Simulation summary

With PBEsol, we obtain for rocksalt lanthanum arsenide (under biaxial strain of -3.6% in the (001) plane) (remark: doubtful) a density of states within about 0.2 eV of the Fermi level of 0.127 states/eV per atom.